Compound & Symmetry & Functional & net spin moment [Bohr magnetons per atom] \\
\hline
BiAuO2 & C2/c & DFT (r2SCAN) & 0.00 \\